Computed values

At the PET-OMAD-S (machine-learned potential) level, WNbSiGe (Pmm2) shows an average volume per atom of 16 Å³ per atom.

At the LDA level, CdTiBi2 (R-3m) shows a calculated band gap of 0.0 eV.

According to SevenNet-l3i5 (machine-learned potential), Cu2CdZrSe4 (I-42m) has a C44 of 15.81 GPa, a Voigt-Reuss-Hill Poisson ratio ν_VRH of 0.403, a longitudinal sound velocity vl (polycrystalline) of 3.593 km/s, an isotropic aggregate VS of 1.447 km/s and a Debye temperature from elastic wave velocities of 166.0 K.

According to MACE-MPA-0 (machine-learned potential), Zr5C2N3 (R-3m, #166) has a ΔHf of -1.4 eV atom⁻¹.

According to PBE, MoRu2Al (Fm-3m, #225) (keeping the NbRu2Al lattice) has a K0 of 208 GPa.

According to PBEsol, Y2Ta2O9 (C2/m, #12) has an average of the 9 shortest interatomic distances from the Y site of 2.459 angstrom.

According to GW (G0W0 from PBE), HfZrS2Se2 (P3m1, #156) ((0001) biaxial strain, ε = +2.4%) has a calculated band gap of 1.3 eV.

At the PBEsol level, Li2Fe3TeO8 (P63mc) shows a N(E) within ~0.4 eV of EF of 0.556 states/eV per atom, a spin polarisation of the electronic states near the Fermi level of -31.44 % and a maximum spin magnetic moment on a single atom of 3.540 μ_B.

At the r2SCAN level, Ge2ZrTiO8 (P2, #3) shows a shortest Ge–neighbor distance in the first coordination shell of 1.865 angstrom and a longest Ge–neighbour distance in the first coordination sphere of 1.990 angstrom.

At the PBEsol level, Ca3AlN3 (P4/mmm, #123) shows a N(E) within ~0.2 eV of EF of 0.332 states/eV per atom.

At the SevenNet-0 (machine-learned potential) level, HfZrN2 (Pmmn) (-2% biaxial strain in the (001) plane) shows a strain-induced change in total energy of 13.56 meV/atom and an average in-plane stress (tensile positive) of -9.280 GPa.

According to PBEsol, Ba2ZrTiO6 (P4mm, #99) ((001) biaxial strain, ε = +3%) has a strain-induced change in total energy of 23.49 meV/atom and an average in-plane stress (tensile positive) of 8.925 GPa.